DFT results

Q: What does r²SCAN give for the Mo_Al substitution at the CSL Σ5 (310)[001] symmetric tilt boundary in θ CuAl2 (most open Al substitutional site, solute coverage 1/0.91 nm⁻²) (remark: not checked against measurements)?
A: The bulk-to-segregation-site energy difference for the solute, substitutional in bulk CuAl2 as reference (negative = exothermic segregation) is -0.39 eV.

Task: estimate the r2SCAN+rVV10 result for Sn substituting for Al at the coincidence interface of Al-terminated θ-CuAl2(001) with two sheets of graphene (most open Al site substituted, 1 solute/1.08 nm², supercell of 3:20 surface cells, relative rotation 15°, strain in graphene 3.5% and -0.4%) (remark: not checked against measurements; an idealized interface, with no sites tried inside the graphene).
Answer: bulk-to-segregation-site energy difference for the solute, substitutional in bulk CuAl2 as reference (negative = exothermic segregation) -0.75 eV